PBEsol+U gives La2Ni2O5 (C2/c) (remark: without LO-TO splitting) a maximum zone-center phonon frequency (no LO-TO splitting) of 671 1/cm.
r2SCAN+rVV10 gives Sr2GaSiP (P21/m, no. 11) (remark: without LO-TO splitting) a maximum zone-center phonon frequency (no LO-TO splitting) of 379 1/cm.
r2SCAN meta-GGA predicts that BaNd2CuO5 (P4/mbm) (remark: without LO-TO splitting) has a maximum zone-center phonon frequency (no LO-TO splitting) of 649 1/cm.
r2SCAN meta-GGA predicts that LiCa2C3H (P4/mbm) (remark: without LO-TO splitting) has a maximum zone-center phonon frequency (no LO-TO splitting) of 1762 1/cm.
r2SCAN meta-GGA predicts that Na2MgGeO4 (Pc) (remark: without LO-TO splitting) has a maximum zone-center phonon frequency (no LO-TO splitting) of 788 1/cm.
r2SCAN meta-GGA predicts that NbFeRuGa (F-43m, no. 216) (remark: without LO-TO splitting) has a maximum zone-center phonon frequency (no LO-TO splitting) of 256 1/cm.
r2SCAN meta-GGA predicts that CaIn2O4 (Cmcm, no. 63) (remark: without LO-TO splitting) has a maximum zone-center phonon frequency (no LO-TO splitting) of 633 1/cm.
r2SCAN meta-GGA predicts that CuInHfS3 (Cmcm, no. 63) (remark: without LO-TO splitting) has a maximum zone-center phonon frequency (no LO-TO splitting) of 347 1/cm.